First-principles data

Hf₈V (I4/mmm), on the lattice of Nb8V by DFT-PBEsol -> nearest-neighbor distance averaged over all atoms 2.752 Å, mean first-shell distance ⟨R⟩ for the Hf site 2.926 Å